DFT results

crystal	symmetry	functional	magnetic moment [μB/atom]
SrCrO2	Cmcm	r²SCAN	0.00